{"formula": "Y/Nb co-substituted Pca2₁ ZrO2 (Y on 6.25% of cation sites, Nb on 6.25% of cation sites)", "case": "clamped to the polar phase's (001) plane at +2% biaxial strain, in its own lowest orientation, one quasi-random Zr28Y2Nb2O64 cell", "xc": "DFT (r2SCAN)", "remark": "not checked against measurements", "shortest pseudocubic lattice parameter [Å]": 5.027, "intermediate pseudocubic lattice parameter [Å]": 5.182, "longest pseudocubic lattice constant [Å]": 5.398}
{"formula": "Pca2₁ HfO2 with 6.25% Y on cation sites, compensated by vacancies on 1.56% of O sites", "case": "clamped to the polar phase's (001) plane at 0% biaxial strain, in its own lowest orientation, one quasi-random Hf30Y2O63 cell", "xc": "DFT (r2SCAN)", "remark": "not checked against measurements", "shortest pseudocubic lattice parameter [Å]": 5.046, "intermediate pseudocubic lattice parameter [Å]": 5.089, "longest pseudocubic lattice constant [Å]": 5.261}
{"formula": "orthorhombic antipolar ZrO2 (space group No. 61, Pbca) containing tin on 6.25% of its cation sites", "case": "clamped to the polar phase's (111) plane at 0% biaxial strain, in its own lowest orientation, one quasi-random Zr30Sn2O64 cell", "xc": "DFT (LDA)", "remark": "not checked against measurements", "shortest pseudocubic lattice parameter [Å]": 4.996, "intermediate pseudocubic lattice parameter [Å]": 5.033, "longest pseudocubic lattice constant [Å]": 5.212}
{"formula": "antipolar Pbca-ZrO2 with 12.5% of the host cations replaced by thulium and 3.12% of the oxygen sites left vacant to compensate", "case": "stress-free, one quasi-random Zr28Tm4O62 cell", "xc": "DFT-PBEsol", "remark": "not checked against measurements", "shortest pseudocubic lattice parameter [Å]": 5.076, "intermediate pseudocubic lattice parameter [Å]": 5.119, "longest pseudocubic lattice constant [Å]": 5.243}
{"formula": "antipolar Pbca-Hf0.75Zr0.25O2 with 3.12% of the host cations replaced by calcium and 1.56% of the oxygen sites left vacant to compensate", "case": "stress-free, one quasi-random Hf23Zr8CaO63 cell", "xc": "DFT (r2SCAN)", "remark": "not checked against measurements", "shortest pseudocubic lattice parameter [Å]": 5.020, "intermediate pseudocubic lattice parameter [Å]": 5.093, "longest pseudocubic lattice constant [Å]": 5.247}
{"formula": "HfO2 in the tetragonal P42/nmc structure with Y replacing 12.5% of the cations, charge-balanced by vacancies on 3.12% of the O sites", "case": "clamped to the polar phase's (001) plane at -2% biaxial strain, in its own lowest orientation, one quasi-random Hf28Y4O62 cell", "xc": "r²SCAN+rVV10", "remark": "not checked against measurements; the tetragonal cell is distorted, and is tetragonal only on average", "shortest pseudocubic lattice parameter [Å]": 4.956, "intermediate pseudocubic lattice parameter [Å]": 5.139, "longest pseudocubic lattice constant [Å]": 5.170}
{"formula": "antipolar Pbca-ZrO2 with 6.25% of the host cations replaced by barium and 3.12% of the oxygen sites left vacant to compensate", "case": "clamped to the polar phase's (111) plane at -2% biaxial strain, in its own lowest orientation, one quasi-random Zr30Ba2O62 cell", "xc": "DFT (LDA)", "remark": "not checked against measurements", "shortest pseudocubic lattice parameter [Å]": 4.958, "intermediate pseudocubic lattice parameter [Å]": 5.070, "longest pseudocubic lattice constant [Å]": 5.221}
{"formula": "tetragonal (P42/nmc) HfO2 with Sr on 6.25% of the cation sites and Mo on 6.25% of the cation sites", "case": "stress-free, one quasi-random Hf28Sr2Mo2O64 cell", "xc": "DFT-PBEsol", "remark": "not checked against measurements; the tetragonal cell is distorted, and is tetragonal only on average", "shortest pseudocubic lattice parameter [Å]": 5.092, "intermediate pseudocubic lattice parameter [Å]": 5.121, "longest pseudocubic lattice constant [Å]": 5.167}
{"formula": "Pca2₁ ZrO2:N (3.12% anion-site substitution, 1.56% of O sites vacant for charge compensation)", "case": "clamped to the polar phase's (111) plane at -2% biaxial strain, in its own lowest orientation, Zr32O61N2 cell", "xc": "r²SCAN+rVV10", "remark": "not checked against measurements", "shortest pseudocubic lattice parameter [Å]": 5.041, "intermediate pseudocubic lattice parameter [Å]": 5.070, "longest pseudocubic lattice constant [Å]": 5.221}
{"formula": "HfO2, tetragonal, S.G. P42/nmc, cation sites 12.5% Al and 6.25% Mo", "case": "stress-free, one quasi-random Hf26Al4Mo2O64 cell", "xc": "hybrid DFT (HSE06)", "remark": "not checked against measurements; the tetragonal cell is distorted, and is tetragonal only on average", "shortest pseudocubic lattice parameter [Å]": 5.015, "intermediate pseudocubic lattice parameter [Å]": 5.044, "longest pseudocubic lattice constant [Å]": 5.221}
{"formula": "tetragonal (P42/nmc) HfO2 with Al on 3.12% of the cation sites and P on 3.12% of the cation sites", "case": "stress-free, one quasi-random Hf30AlPO64 cell", "xc": "DFT (r2SCAN)", "remark": "not checked against measurements; the tetragonal cell is distorted, and is tetragonal only on average", "shortest pseudocubic lattice parameter [Å]": 5.052, "intermediate pseudocubic lattice parameter [Å]": 5.052, "longest pseudocubic lattice constant [Å]": 5.197}
{"formula": "antipolar orthorhombic (Pbca) ZrO2 with S on 6.25% of the anion sites", "case": "stress-free, Zr32O60S4 cell", "xc": "DFT (r2SCAN)", "remark": "not checked against measurements", "shortest pseudocubic lattice parameter [Å]": 5.095, "intermediate pseudocubic lattice parameter [Å]": 5.155, "longest pseudocubic lattice constant [Å]": 5.351}
{"formula": "antipolar orthorhombic (Pbca) Hf0.5Zr0.5O2 with Er on 6.25% of the cation sites and compensating vacancies on 1.56% of the O sites", "case": "clamped to the polar phase's (001) plane at -2% biaxial strain, in its own lowest orientation, one quasi-random Hf15Zr15Er2O63 cell", "xc": "DFT (r2SCAN)", "remark": "not checked against measurements", "shortest pseudocubic lattice parameter [Å]": 4.964, "intermediate pseudocubic lattice parameter [Å]": 5.171, "longest pseudocubic lattice constant [Å]": 5.273}
{"formula": "antipolar Pbca-Hf0.5Zr0.5O2 with 12.5% of the host cations replaced by aluminum and 3.12% of the oxygen sites left vacant to compensate", "case": "clamped to the polar phase's (111) plane at +2% biaxial strain, in its own lowest orientation, one quasi-random Hf14Zr14Al4O62 cell", "xc": "DFT-PBEsol", "remark": "not checked against measurements", "shortest pseudocubic lattice parameter [Å]": 5.008, "intermediate pseudocubic lattice parameter [Å]": 5.090, "longest pseudocubic lattice constant [Å]": 5.220}
{"formula": "Pca2₁ ZrO2 with 6.25% Ga on cation sites, compensated by vacancies on 1.56% of O sites", "case": "clamped to the polar phase's (111) plane at 0% biaxial strain, in its own lowest orientation, one quasi-random Zr30Ga2O63 cell", "xc": "DFT (r2SCAN)", "remark": "not checked against measurements", "shortest pseudocubic lattice parameter [Å]": 5.060, "intermediate pseudocubic lattice parameter [Å]": 5.084, "longest pseudocubic lattice constant [Å]": 5.285}
{"formula": "La/Nb co-substituted Pca2₁ ZrO2 (La on 6.25% of cation sites, Nb on 6.25% of cation sites)", "case": "clamped to the polar phase's (001) plane at -2% biaxial strain, in its own lowest orientation, one quasi-random Zr28La2Nb2O64 cell", "xc": "DFT-PBEsol", "remark": "not checked against measurements", "shortest pseudocubic lattice parameter [Å]": 4.985, "intermediate pseudocubic lattice parameter [Å]": 5.172, "longest pseudocubic lattice constant [Å]": 5.299}
{"formula": "antipolar orthorhombic (Pbca) HfO2 with Sc on 6.25% of the cation sites and compensating vacancies on 1.56% of the O sites", "case": "clamped to the polar phase's (001) plane at -1% biaxial strain, in its own lowest orientation, one quasi-random Hf30Sc2O63 cell", "xc": "DFT-PBEsol", "remark": "not checked against measurements", "shortest pseudocubic lattice parameter [Å]": 4.967, "intermediate pseudocubic lattice parameter [Å]": 5.081, "longest pseudocubic lattice constant [Å]": 5.169}
{"formula": "P21/c monoclinic phase of ZrO2 with Al dopants at 12.5% of cation sites and charge-neutralizing O vacancies at 3.12% of sites", "case": "clamped to the polar phase's (001) plane at 0% biaxial strain, in its own lowest orientation, one quasi-random Zr28Al4O62 cell", "xc": "DFT-PBEsol", "remark": "not checked against measurements", "shortest pseudocubic lattice parameter [Å]": 5.009, "intermediate pseudocubic lattice parameter [Å]": 5.234, "longest pseudocubic lattice constant [Å]": 5.261}
{"formula": "Gd:HfO2 in the non-polar Pbcn phase, with Gd on 6.25% of cation sites and compensating V_O on 1.56% of O sites", "case": "clamped to the polar phase's (001) plane at -2% biaxial strain, in its own lowest orientation, one quasi-random Hf30Gd2O63 cell", "xc": "DFT-PBEsol", "remark": "not checked against measurements", "shortest pseudocubic lattice parameter [Å]": 4.935, "intermediate pseudocubic lattice parameter [Å]": 5.142, "longest pseudocubic lattice constant [Å]": 5.687}
{"formula": "HfO2 (monoclinic, P21/c) with an S anion-site fraction of 1.56%", "case": "stress-free, Hf32O63S cell", "xc": "r²SCAN+rVV10", "remark": "not checked against measurements", "shortest pseudocubic lattice parameter [Å]": 5.096, "intermediate pseudocubic lattice parameter [Å]": 5.219, "longest pseudocubic lattice constant [Å]": 5.229}
{"formula": "antipolar orthorhombic (Pbca) HfO2 with Ba on 6.25% of the cation sites and W on 6.25% of the cation sites", "case": "stress-free, one quasi-random Hf28Ba2W2O64 cell", "xc": "DFT-PBEsol", "remark": "not checked against measurements", "shortest pseudocubic lattice parameter [Å]": 5.048, "intermediate pseudocubic lattice parameter [Å]": 5.098, "longest pseudocubic lattice constant [Å]": 5.240}
{"formula": "Pca2₁ Hf0.5Zr0.5O2 with 3.12% Sr on cation sites, compensated by vacancies on 1.56% of O sites", "case": "clamped to the polar phase's (001) plane at +3% biaxial strain, in its own lowest orientation, one quasi-random Zr16Hf15SrO63 cell", "xc": "r²SCAN+rVV10", "remark": "not checked against measurements", "shortest pseudocubic lattice parameter [Å]": 4.962, "intermediate pseudocubic lattice parameter [Å]": 5.197, "longest pseudocubic lattice constant [Å]": 5.420}
{"formula": "lanthanum and hydrogen co-doped monoclinic ZrO2 (P21/c) with cation-site and anion-site dopant fractions of 3.12% and 1.56% respectively", "case": "stress-free, one quasi-random Zr31LaO63H cell", "xc": "DFT (LDA)", "remark": "not checked against measurements", "shortest pseudocubic lattice parameter [Å]": 5.102, "intermediate pseudocubic lattice parameter [Å]": 5.194, "longest pseudocubic lattice constant [Å]": 5.246}
{"formula": "tetragonal (P42/nmc) HfO2 with N on 3.12% and H on 3.12% of the anion sites", "case": "stress-free, Hf32O60N2H2 cell", "xc": "DFT (LDA)", "remark": "not checked against measurements", "shortest pseudocubic lattice parameter [Å]": 5.003, "intermediate pseudocubic lattice parameter [Å]": 5.003, "longest pseudocubic lattice constant [Å]": 5.093}
{"formula": "tetragonal (P42/nmc) Hf0.5Zr0.5O2 with N on 3.12% of the anion sites and compensating vacancies on 1.56% of the O sites", "case": "clamped to the polar phase's (111) plane at 0% biaxial strain, in its own lowest orientation, one quasi-random Hf16Zr16O61N2 cell", "xc": "DFT-PBEsol", "remark": "not checked against measurements", "shortest pseudocubic lattice parameter [Å]": 5.066, "intermediate pseudocubic lattice parameter [Å]": 5.076, "longest pseudocubic lattice constant [Å]": 5.156}
{"formula": "P21/c monoclinic phase of Hf0.5Zr0.5O2 with Ba dopants at 6.25% of cation sites and charge-neutralizing O vacancies at 3.12% of sites", "case": "clamped to the polar phase's (001) plane at 0% biaxial strain, in its own lowest orientation, one quasi-random Hf15Zr15Ba2O62 cell", "xc": "DFT (LDA)", "remark": "not checked against measurements", "shortest pseudocubic lattice parameter [Å]": 4.992, "intermediate pseudocubic lattice parameter [Å]": 5.239, "longest pseudocubic lattice constant [Å]": 5.240}
{"formula": "antipolar orthorhombic (Pbca) ZrO2 with Er on 6.25% of the cation sites and compensating vacancies on 1.56% of the O sites", "case": "clamped to the polar phase's (001) plane at 0% biaxial strain, in its own lowest orientation, one quasi-random Zr30Er2O63 cell", "xc": "DFT-PBEsol", "remark": "not checked against measurements", "shortest pseudocubic lattice parameter [Å]": 5.047, "intermediate pseudocubic lattice parameter [Å]": 5.064, "longest pseudocubic lattice constant [Å]": 5.265}
{"formula": "antipolar Pbca HfO2:La (La on 12.5% of cation sites, compensating O vacancies on 3.12% of O sites), adjacent cation planes normal to b of the polar phase filled with dopant in turn", "case": "stress-free, Hf28La4O62 cell", "xc": "DFT (LDA)", "remark": "not checked against measurements", "shortest pseudocubic lattice parameter [Å]": 5.039, "intermediate pseudocubic lattice parameter [Å]": 5.079, "longest pseudocubic lattice constant [Å]": 5.211}
{"formula": "polar orthorhombic (Pca21) HfO2 with Al on 12.5% of the cation sites and compensating vacancies on 3.12% of the O sites", "case": "clamped to the polar phase's (111) plane at 0% biaxial strain, in its own lowest orientation, one quasi-random Hf28Al4O62 cell", "xc": "DFT (LDA)", "remark": "not checked against measurements", "shortest pseudocubic lattice parameter [Å]": 4.929, "intermediate pseudocubic lattice parameter [Å]": 4.970, "longest pseudocubic lattice constant [Å]": 5.184}
{"formula": "m-phase Hf0.5Zr0.5O2 (P21/c) containing yttrium at 3.12% and phosphorus at 3.12% of all cations", "case": "stress-free, one quasi-random Hf15Zr15YPO64 cell", "xc": "hybrid DFT (HSE06)", "remark": "not checked against measurements", "shortest pseudocubic lattice parameter [Å]": 5.164, "intermediate pseudocubic lattice parameter [Å]": 5.167, "longest pseudocubic lattice constant [Å]": 5.337}
{"formula": "P21/c monoclinic phase of Hf0.75Zr0.25O2 with Ba dopants at 6.25% of cation sites and charge-neutralizing O vacancies at 3.12% of sites", "case": "stress-free, one quasi-random Hf23Zr7Ba2O62 cell", "xc": "r²SCAN+rVV10", "remark": "not checked against measurements", "shortest pseudocubic lattice parameter [Å]": 5.083, "intermediate pseudocubic lattice parameter [Å]": 5.257, "longest pseudocubic lattice constant [Å]": 5.275}
{"formula": "HfO2 in the antipolar Pbca structure, dual-substituted on the cation sublattice with 6.25% Y and 6.25% Ta", "case": "clamped to the polar phase's (001) plane at 0% biaxial strain, in its own lowest orientation, one quasi-random Hf28Y2Ta2O64 cell", "xc": "r²SCAN+rVV10", "remark": "not checked against measurements", "shortest pseudocubic lattice parameter [Å]": 5.008, "intermediate pseudocubic lattice parameter [Å]": 5.030, "longest pseudocubic lattice constant [Å]": 5.239}